the reaction CH2* + O* → CH* + OH* on Mo(111)
functional: harmonic transition-state theory on rev-vdW-DF2
remark: this method missed its lab check on barriers
base-10 logarithm of the per-site forward rate constant in s⁻¹ at 200 °C and unit coverages: 6.7
base-10 logarithm of the per-site forward rate constant in s⁻¹ at 300 °C and unit coverages: 7.7
base-10 logarithm of the per-site forward rate constant in s⁻¹ at 400 °C and unit coverages: 8.4
log10 of the reverse reaction rate per site in s⁻¹ at unit coverages and 300 °C: 8.7

CH3C(O)O* + O* → CH2C(O)O* + OH* on Ru(0001)
functional: harmonic transition-state theory on RPBE//rev-vdW-DF2
remark: the barrier may be too low, as DFT didn't follow the whole path
base-10 logarithm of the per-site forward rate constant in s⁻¹ at 200 °C and unit coverages: -8.3
base-10 logarithm of the per-site forward rate constant in s⁻¹ at 300 °C and unit coverages: -4.7
base-10 logarithm of the per-site forward rate constant in s⁻¹ at 400 °C and unit coverages: -2.1
log10 of the reverse reaction rate per site in s⁻¹ at unit coverages and 300 °C: 5.9

the reaction CH2CHCCH* → CHCHCCH* + H* on Rh(211)
functional: harmonic transition-state theory on r²SCAN+rVV10//rev-vdW-DF2
remark: the same calculation in rev-vdW-DF2 missed its lab check on barriers; the slab's lower magnetic state isn't used
base-10 logarithm of the forward reaction rate constant in s⁻¹ at 200 °C: 8.1
base-10 logarithm of the forward reaction rate constant in s⁻¹ at 300 °C: 9.0
base-10 logarithm of the forward reaction rate constant in s⁻¹ at 400 °C: 9.7
log10 of the reverse reaction rate per site in s⁻¹ at unit coverages and 300 °C: 6.4
log10 of the reactive uptake coefficient per gas-surface collision at T = 300 °C: 0.0

the reaction Ir(C2H5)F5* → IrF5* + C2H5* on Ir(111)
functional: harmonic transition-state theory on RPBE//rev-vdW-DF2
remark: only an estimate, as no saddle converged
base-10 logarithm of the forward reaction rate constant in s⁻¹ at 200 °C: -6.6
base-10 logarithm of the forward reaction rate constant in s⁻¹ at 300 °C: -3.2
base-10 logarithm of the forward reaction rate constant in s⁻¹ at 400 °C: -0.8
log10 of the reverse reaction rate per site in s⁻¹ at unit coverages and 300 °C: -1.7